First-principles data

* aqueous conversion of [Si(C2H2O3)(OH)2(H2O)] (trigonal bipyramidal, singlet, ligand bound by 1 alcohol O and 1 carboxyl O) to [Si(C2H3O3)(OH)3] (tetrahedral, singlet, ligand bound by 1 alcohol O, protonated at carboxyl O), balanced by liquid water; ligand, in any protonation state: glycolate: r2SCAN-D4/SMD//B3LYP-D4 with no outer waters (remark: not checked against measurements) change in standard Gibbs free energy at 25 °C -13.8 kJ mol⁻¹
* amorphous Si$_3$N$_4$ with surface densities of 4.3 NH$_2$ and 4.3 NH per nm², reaction Mo(CO)6 → MoC6O6(NH2)* (in which the surface's Si-N bond parts, with what it took from the surface in brackets) at a full inhibitor layer of HCOOH (bound by HCOOH + NH2* → CHO2* + NH3; 4.3 per nm²), surface cell area 1.16 nm²: r2SCAN+rVV10 (remark: not checked against measurements; its edge-sharing tetrahedra may be unusually reactive; one patch of a glass that a learned potential made; the slab has a lower form) TS energy relative to separated reactants 0.86 eV, activation energy from the adsorbed state 1.42 eV, increase in TS energy caused by the inhibitor, relative to the uninhibited surface, each at its best site -0.14 eV, reaction energy to the adsorbed products, relative to the separated reactants -0.68 eV